Calculated properties

Crystal; Symmetry; System; Method; Result; experimental value
MoSe2; -; two-dimensional crystal; revPBE; calculated E_gap 1.39 eV; -
CdS; P3m1, No. 156; -; DFT-PBE; directionally averaged hole effective mass (harmonic mean) 0.302 m0; CdS (wurtzite, zincblende): hole mass 0.8 m_e (300 K)